Simulation summary

Compound  Symmetry  Theory  Remark  ΔHf [eV atom⁻¹]
rhombohedral Al2 As4 Ga3 Sb1  R3m, #160  vdW-DF-cx  doubtful: it includes the strain energy of another functional's geometry  -0.32
orthorhombic Ba2 Cd1 Ga6 Mg1  C222, #21  PET-OMAD-S (machine-learned potential)  -  -0.40